First-principles data

Zr2Nb6C3N5 (P3m1), -1.5% biaxial strain in the (0001) plane / GGA-PBE / strain normal to the (0001) plane 0.842 %